Simulation summary

compound & symmetry & case & method & enthalpy relative to the P42/mnm structure [meV/atom] \\
\hline
CSe2 & Pa-3 & at 2 GPa & rVV10 & -17.27 \\